{"formula": "Fe2Ir3", "sg": "R-3m", "case": "(10-11) surface, 9.2 Å film", "xc": "DFT-PBEsol", "work function [eV]": 5.00}
{"formula": "orthorhombic VCr2AlB4", "sg": "Pmmm", "xc": "hybrid DFT (HSE06)", "D(E) averaged from about 0.4 eV below to about 0.4 eV above EF [states/eV per atom]": 0.246}
{"formula": "monoclinic Rb2Cu2HfTe4", "sg": "C2/m", "case": "As substitutional on Te (3-fold site), doped with 8.33% arsenic", "xc": "DFT (r2SCAN)", "D(E) averaged from about 0.4 eV below to about 0.4 eV above EF [states/eV per atom]": 0.177}
{"formula": "tetragonal Ba5Ge2Bi", "sg": "I4/mcm", "case": "neutral vacant Ge site, periodic cell with 32 atoms", "xc": "DFT (r2SCAN)", "largest displacement magnitude among host-lattice atoms [angstrom]": 0.239}
{"formula": "B2 TiRu", "case": "Rh substitutional on Ti, substitution level 1/16", "xc": "r2SCAN+SOC", "D(E) averaged from about 0.4 eV below to about 0.4 eV above EF [states/eV per atom]": 0.415}
{"formula": "tetragonal Pt4PdAu (101) surface", "sg": "P4/mmm", "case": "slab thickness = 10.8 Å", "xc": "vdW-DF2", "work function [eV]": 5.59}
{"formula": "trigonal Hf2Sn2S7Se", "sg": "P3m1", "case": "In substitutional on Sn (next to 6 S), substitution level 1/6", "xc": "rSCAN", "remark": "doubtful: the moment doesn't fit the electron count, so bands are partly filled on this k-mesh", "total spin magnetic moment of the cell [Bohr magnetons]": 0.750, "largest single-site spin moment (m_max) [Bohr magnetons]": 0.096}
{"formula": "trigonal Ba2PdSn6 (10-10) surface", "sg": "P-3m1", "case": "slab thickness = 11.9 Å", "xc": "DFT-PBEsol", "surface energy γ [J/m^2]": 0.43}
{"formula": "monoclinic Hf5S6Se2Te2", "sg": "Cm", "xc": "HSE06+D3(BJ)", "theoretical widest gap in the density of states around EF [eV]": 0.487, "theoretical E_LUMO − E_HOMO [eV]": 0.487}
{"formula": "trigonal Rh2Al3", "sg": "P-3m1", "xc": "DFT-PBEsol", "average volume per atom [A^3/atom]": 15.2}
{"formula": "orthorhombic Ti2WMoTe8", "sg": "Pmm2", "case": "Ta substitutional on Mo, substitution level 1/4", "xc": "r2SCAN+rVV10", "remark": "doubtful: it includes the strain energy of another functional's geometry", "ΔE_sub [eV]": -0.51}
{"formula": "monoclinic HgGeSe (100) surface", "sg": "P21/m", "case": "slab thickness = 7.9 Å", "xc": "HISS+SOC", "theoretical bandgap energy [eV]": 0.89}
{"formula": "monoclinic Rh6PtGa", "sg": "C2/m", "case": "neutral Pt-on-Ga antisite defect, periodic cell with 32 atoms", "xc": "DFT (r2SCAN)", "D(E) averaged from about 0.4 eV below to about 0.4 eV above EF [states/eV per atom]": 1.213}
{"formula": "SrYAgSSe2", "sg": "Cmcm", "xc": "hybrid DFT (HSE06)", "theoretical bandgap energy [eV]": 2.34}
{"formula": "tetragonal RuPt5 (110) surface", "sg": "P4/mmm", "case": "slab thickness = 5.8 Å", "xc": "DFT (r2SCAN)", "work function [eV]": 5.54}
{"formula": "orthorhombic Ba3SnCl2", "sg": "Immm", "xc": "DFT (LDA)", "D(E) averaged from about 0.2 eV below to about 0.2 eV above EF [states/eV per atom]": 0.267}
{"formula": "tetragonal Ba2ZrRuO6", "sg": "I4/mmm", "case": "N substitutional on O, substitution level 1/18", "xc": "DFT-PBEsol", "remark": "doubtful", "ΔE_sub [eV]": 3.56}
{"formula": "monoclinic Hf4SnSe9Te", "sg": "Cm", "case": "two-dimensional crystal, 1 monolayer", "xc": "r2SCAN+D3(BJ)", "cleavage energy Ecl [J/m^2]": 0.32}
{"formula": "RbAu2PSe4", "sg": "I222", "case": "(010) surface, 12.0 Å film", "xc": "DFT (LDA)", "surface energy γ [J/m^2]": 0.19}
{"formula": "monoclinic AgNCO", "sg": "P21/m", "case": "Ga substitutional on Ag, substitution level 1/8", "xc": "rVV10", "lattice parameter a [angstrom]": 3.321, "length of lattice vector b [angstrom]": 6.666, "unit-cell edge length c [angstrom]": 5.559, "mean dopant-site bond length (CN = 2) [angstrom]": 2.494, "lattice volume change on a per-atom basis [%]": 1.981}
{"formula": "monoclinic W3SeS4Te", "sg": "Cm", "xc": "rev-vdW-DF2", "remark": "doubtful", "conduction-band effective mass [m_e]": 0.52}
{"formula": "tetragonal Au5Sn4 (110) surface", "sg": "I4/m", "case": "slab thickness = 14.4 Å", "xc": "hybrid DFT (HSE06)", "D(E) averaged from about 0.2 eV below to about 0.2 eV above EF [states/eV per atom]": 0.339}
{"formula": "orthorhombic Ca5NbN4F2", "sg": "Amm2", "xc": "hybrid DFT (HSE06)", "D(E) averaged from about 0.4 eV below to about 0.4 eV above EF [states/eV per atom]": 0.182}
{"formula": "MoPd3", "sg": "I4/mmm", "case": "(100) surface, 5.7 Å film", "xc": "MEAM (force field)", "surface energy γ [J/m^2]": 1.97}